Calculated properties

In5PAs4 (I-4m2), +2.4% biaxial strain in the (001) plane, other dimensions held; r²SCAN; frequency of the lowest Γ-point optical mode (negative values denote imaginary frequencies): 46.12 1/cm
CoNiCuSn2 (P3m1), on the lattice of CoNiCuAl2; PET-OMat-S (machine-learned potential); frequency of the lowest Γ-point optical mode (negative values denote imaginary frequencies): 132.5 1/cm